Calculated properties

the reaction Ni(CH3NC(CH3)NCH2)(Me-amd)* → Ni(Me-amd)* + CH3NC(CH3)NCH2* on Al/Ni-terminated NiAl(110) (Me-amd: N,N'-dimethylacetamidinate) was studied in r2SCAN+rVV10//rev-vdW-DF2 (remark: the same calculation in rev-vdW-DF2 missed its lab check), where its forward activation barrier from the adsorbed reactant equals 0.47 eV.

Within binary-encounter-Bethe (BEB) theory on Hartree-Fock orbitals with an ωB97M-V threshold, gaseous RuOBr4 (name: tetrabromooxoruthenium) (remark: not checked against measurements; Hartree-Fock's electronic state may differ from DFT's) is found to have a total electron impact ionisation cross-section at 10 eV of 0.0328 Å², a total electron impact ionisation cross-section at 12 eV of 0.600 Å², a total electron impact ionisation cross-section at 15 eV of 3.30 Å², a total electron impact ionisation cross-section at 20 eV of 8.09 Å², a total electron impact ionisation cross-section at 30 eV of 14.3 Å² and a total electron impact ionisation cross-section at 50 eV of 19.1 Å².

A Lu-on-Hf substitution in HfO$_2$ (Pca2$_1$, orthorhombic) (total magnetic moment 1 μB for q = 0 and 0 μB for q = -1) was studied in HISS (remark: the same atoms are lower as another defect; such values missed their lab check), where its vertical transition energy for radiative electron capture, initial charge state 0 equals 4.52 eV and its vertical photoionisation energy for hole release from charge state 0 equals 2.44 eV.

Within ωB97M-V/SMD//B3LYP-D4 with 12 explicit outer waters and a learned potential's vibrations, the aqueous conversion of [Hg(C2H8N2)(H2O)4]²⁺ (octahedral, singlet, ligand bound by 2 amine N) to [Hg(C2H8N2)(H2O)3]²⁺ (square pyramidal, singlet, ligand bound by 2 amine N) (balanced by liquid water; ligand, in any protonation state: ethylenediamine) (remark: not checked against measurements; unsure by about 10 kJ/mol) is found to have a change in standard Gibbs free energy at 25 °C of 0.0 kJ mol⁻¹.

Within r²SCAN, In-substituted AlN in the layered hexagonal phase, kept flat, with In at 33.3% cation-site occupancy (epitaxially strained to the (0001) plane of the wurtzite phase at +1% biaxial strain, single Al$_{32}$In$_{16}$N$_{48}$ SQS) (remark: not checked against measurements) is found to have an a of 3.280 Å and a c-axis length of 4.865 Å.

Within ωB97M-V//ωB97X-D3(BJ), the gas-phase dissociation AlCl(OtBu) → AlCl + OtBu (remark: not checked against measurements) is found to have a bond cleavage energy at 0 K of 2.71 eV.

Within r2SCAN+rVV10, La-substituted, oxygen-deficient TiO$_2$ (α-PbO$_2$ type, 2 Ti replaced and 1 O removed per 8 f.u.) (relaxed to zero stress, lowest-energy configuration sampled) (remark: this method missed its lab check; the rutile cell is probably only metastable; the rutile cell is partly reconstructed; the α-PbO2-type cell is probably only metastable; the α-PbO2-type cell is partly reconstructed; these methods wrongly put other TiO2 phases below rutile; the α-PbO2-type cell's phonons weren't tested) is found to have an energy difference ΔE relative to the rutile structure of -181.5 meV per formula unit.

Within ωB97M-V/SMD//B3LYP-D4, the aqueous cleavage of the Si-N bond of Si(NH2)2F-NHSiH3 (a cluster model of silicon nitride) by acid hydrolysis with H3O⁺ (6 further explicit waters, etchant at 1 mol/L, associative path) (remark: this method missed its lab check) is found to have an electronic complexation energy (reactant complex minus separated reactants) of -64.3 kJ mol⁻¹, an E$_{el}$(TS1, Si-O formation) − E$_{el}$(separated reactants) of -60.6 kJ mol⁻¹, an electronic energy of intermediate 1 (adduct) referenced to the infinitely separated reactants of -96.7 kJ mol⁻¹, a ΔE(TS2, 2 H transfers) relative to separated reactants of -93.1 kJ mol⁻¹, an E$_{elec}$ rel. to isolated reactants (2nd intermediate, adduct) of -101.1 kJ mol⁻¹ and an E(TS3) − E(separated reactants) for the step with 2 H transfers of -90.6 kJ mol⁻¹.

the exchange reaction WBr5(g) + Si2H6(g) → WHBr4(g) + SiH3SiH2Br(g) was studied in ωB97M-V//ωB97X-D3(BJ) (remark: not checked against measurements; strong spin-orbit coupling is left out), where its H(products) − H(reactants) at 298 K equals -15.2 kJ mol⁻¹, its ΔG$_{rxn}$ (100 °C, 1 bar) equals -24.4 kJ mol⁻¹, its ΔG$_{rxn}$ (200 °C, 1 bar) equals -26.4 kJ mol⁻¹, its ΔG$_{rxn}$ (300 °C, 1 bar) equals -28.4 kJ mol⁻¹ and its ΔG$_{rxn}$ (400 °C, 1 bar) equals -30.3 kJ mol⁻¹.

Within r²SCAN, an O atom (bonded to 2 Ga and 2 Zn; 3.49 Å from the defect) at an O vacancy (charge +2; the missing O was bonded to 1 Ga and 2 Zn; nearest metals Zn at 2.6 Å, Zn at 2.8 Å, Zn at 2.9 Å, Ga at 2.9 Å and Ga at 3.5 Å) in amorphous InGaZnO4 (remark: such values missed their lab check; a learned potential made the glass) is found to have an oxygen-17 quadrupolar coupling C_Q of 3.28 MHz and a quadrupolar asymmetry of 0.42.

Within HSE, an interstitial Ni atom in 4H-SiC (P6$_3$mc, hexagonal) (total magnetic moment 2 μB for q = +2 and 1 μB for q = +1, metastable configuration at q = +1) (remark: such values missed their lab check) is found to have an E(q = +2, R$_{eq}$ of q = +1) − E(q = +2, R$_{eq}$ of q = +2) of 0.58 eV, a Huang–Rhys S of the final charge state +2 after a vertical transition at the geometry of charge state +1 of 16, a ħΩ (charge +2, +2/+1 configuration coordinate) of 33 meV, an E(q = +1, R$_{eq}$ of q = +2) − E(q = +1, R$_{eq}$ of q = +1) of 0.49 eV, a Huang–Rhys S of the final charge state +1 after a vertical transition at the geometry of charge state +2 of 15 and a ħΩ (charge +1, +2/+1 configuration coordinate) of 27 meV.

Within RPBE//r2SCAN+rVV10, the reaction O-H* + HfCl4 → O-HfCl3* + HCl (first ligand exchange) on hydroxylated monoclinic ZrO2(-111), with 2.3 terminal OH, 2.3 bridging OH and 2.3 H2O per nm² (1.33 nm² cell) (remark: not checked against measurements) is found to have an E(separated products) − E(separated reactants) of -0.24 eV, an energy of the adsorbed products relative to the separated reactants, prior to desorption of -0.16 eV and a desorption energy E$_{des}$ of the gaseous product of -0.07 eV.

Within transition-state theory on ωB97M-V//r2SCAN+rVV10, H2 adsorbed on a full inhibitor layer of HCOOH (bound by HCOOH + NH2* → CHO2* + NH3; 4.3 per nm²) on amorphous Si3N4 with 4.3 NH2 and 4.3 NH per nm² (1.16 nm² cell) (remark: r2SCAN+rVV10 missed its lab check on layers' densities and losses; one patch of a glass that a learned potential made; the slab has a lower form) is found to have an activation energy of non-dissociative desorption at 250 °C (Arrhenius) of 0.03 eV, a lg(k$_{des}$/s⁻¹), molecular desorption, T = 150 °C of 12.7, a lg(k$_{des}$/s⁻¹), molecular desorption, T = 250 °C of 12.8, a lg(k$_{des}$/s⁻¹), molecular desorption, T = 350 °C of 12.8 and a lg(k$_{des}$/s⁻¹), molecular desorption, T = 450 °C of 12.8.

Within HISS, oxygen interstitial close to the amorphous HfO$_2$/amorphous In$_3$GaZn$_2$O$_8$ interface (1.8 Å into the amorphous In3GaZn2O8 from interface 1, bonded to 1 Hf + 1 O at charge +2, bonded to 1 Hf + 2 Zn at charge -2, Fermi level at the VBM of amorphous In3GaZn2O8, against O2 molecules) (remark: one site in one model; its depth differs with its charge; not checked against measurements) is found to have an E^f (q = +2) of -1.09 eV, an E^f (q = +1) of -0.22 eV, an E^f (q = -1) of 3.20 eV and an E^f (q = -2) of 4.94 eV.

gas-phase dissociative attachment (e + CF$_3$NF$_2$ → NF$_2$ + CF$_3$⁻) (parent molecule: pentafluoromethylamine) was studied in PBE0-D3(BJ)//ωB97X-D3(BJ) (remark: not checked against measurements), where its thermodynamic threshold energy at 0 K equals 0.96 eV.

Within HSE06 ΔSCF on r2SCAN+rVV10 geometries, a Hf atom (bonded to 4 Cl, and to 3 O of the surface) of intact adsorbed HfCl4 on amorphous Al2O3 with 7.2 OH per nm² (coverage 0.90 per nm²) (remark: not checked against measurements; one small patch, and a learned potential made the glass; the surface is metastable, as it has a lower form; a bond of the surface opens; less sure for a transition metal in a compound) is found to have a Hf 4f7/2 chemical shift referenced to the hafnium atom bonded to 4 Cl in the free HfCl$_4$ molecule of -1.87 eV.